Crystal; System; Method; Remark; Pt 4f XPS peak shift on the binding-energy scale, measured from the mean position inside the defect-free electrode [eV]
m-HfO2(010) sandwiched by Pt(111) electrodes; "Pt atom (bonded to 9 Pt at 2.69 to 2.84 Å; 2.7 Å from the defect's centre; in the electrode's outer plane) at F on O's site (2.4 Å into the monoclinic HfO2(010) from the electrode's outer plane) in a stack"; LAK ΔSCF on r²SCAN geometries; "atoms' shifts narrowly missed their lab check; one small model of the interface"; -0.13